Calculated properties

formula	case	theory	net Bader charge of one selenium atom located 4.2 Å from the centre of the defect [e]	average partial charge from Bader analysis of 4 zinc atoms 5.2 Å away from the defect center [e]	net Bader charge of one zinc atom located 5.9 Å from the centre of the defect [e]
sphalerite zinc monoselenide	aluminum-vacancy pair (AlZn–VZn), q = -1	r²SCAN	-1.05	0.79	0.79